Calculated properties

Mn at the [1-210](10-11) STGB in hcp Ru (tilt axis [1-210], boundary plane (10-11)), one solute atom per 0.66 nm² / r²SCAN (remark: not checked against measurements) / free surface segregation energy E_seg (bulk Ru substitutional reference, most stable site on either fracture surface, exothermic negative): -0.77 eV
the gas-phase reaction [Y(iBu)3]2 → 2 Y(iBu)3 / ωB97M(2)//PBE0-D3(BJ) (remark: not checked against measurements) / dissociation enthalpy ΔH at 298 K: 197.0 kJ mol⁻¹
gas-phase dissociation Se(tBu)Cl⁻ → SeCl + tBu⁻ / ωB97M-V//ωB97X-D3(BJ) (remark: not checked against measurements) / dissociation energy D_0: 4.09 eV
amorphous SiO2 film surface with an areal OH density of 4.1/nm², reaction [C2H3O2]* + Ru(dmpd)2 → dmpd* + [C2H3O2]Ru(dmpd) (Ru(dmpd)2 = bis(2,4-dimethylpentadienyl)ruthenium) at a full inhibitor layer of acetic acid (bound by AcOH + OH* → C2H3O2* + H2O; 3.4 per nm²), less one molecule per cell,, 1.45 nm² cell, gas at 10 Pa / transition-state theory on HSE06-D3(BJ)//r2SCAN+rVV10 (remark: not checked against measurements; a higher saddle may lie on the way; a lower path may exist; a spectator ligand has slipped on or left its metal; from a constrained structure, not a true saddle; one patch of a glass that a learned potential made; the slab has a lower form; with estimated vibrations) / base-10 logarithm of the per-site net rate in s⁻¹ at 150 °C, assuming no competing reactions: -43.9 / base-10 logarithm of the per-site net rate in s⁻¹ at 250 °C, assuming no competing reactions: -35.8 / base-10 logarithm of the per-site net rate in s⁻¹ at 350 °C, assuming no competing reactions: -30.3